PET-MAD-S 1.6 (machine-learned potential) gives Pb2SnCa3Se6 [#12] a ΔHf of -1.4 eV per atom.
DFT (r2SCAN) predicts that Sc2NbZn [P4/mmm] (-1.2% biaxial strain in the (100) plane) has a density of states N(E) averaged over approximately EF ± 0.2 eV of 0.779 states/eV per atom, a mean magnitude of the group velocity on the Fermi surface of 3.343 10⁵ m/s, a strain-induced change in total energy of 3.159 meV atom⁻¹ and an average in-plane stress (tensile positive) of -2.203 GPa.
rVV10 predicts that Sn3VSe8 [#10] has a density of states N(E) averaged over approximately EF ± 0.4 eV of 0.491 states/eV per atom, a spin polarization near EF of 35.61 %, a Hill-averaged shear modulus GH of 15.28 GPa, an E_Hill of 40.47 GPa, a largest atomic spin magnetic moment of 1.060 μ_B and a Poisson's ratio (Hill) of 0.324.
DFT (r2SCAN) gives CuMo2Ti3 [#123] a phonon-limited basal-plane resistivity at 300 K of 33.66 μΩ cm, a phonon resistivity ρph parallel to c at T = 300 K of 67.83 μΩ cm, an electron-phonon coupling strength λ of 0.961 and an electron mean free path λ (300 K) of 2.294 nm.
DFT (r2SCAN) gives Ca2SrSb2 [#164] (remark: without LO-TO splitting) a highest phonon wavenumber at q = 0 (without LO–TO splitting) of 193 cm-1.
PET-OMAD-S (machine-learned potential) predicts that CuAu-ordered copper indium diselenide has a ΔHf of -0.4 eV per atom. In experiments on CuInSe2 (I-42d), the formation enthalpy is -200 kJ/mol, or -0.52 eV/atom.
DFT (PBEsol) gives wurtzite ZnSe [P63mc] (+1% uniaxial strain along [11-20], other dimensions held) a strain-induced change in total energy of 0.583 meV atom⁻¹ and a uniaxial normal stress (compression negative) of 1.029 GPa.
DFT (r2SCAN) gives GaCdSbS [#160] (-0.8% biaxial strain in the (11-20) plane) a computed bandgap energy of 0.5 eV.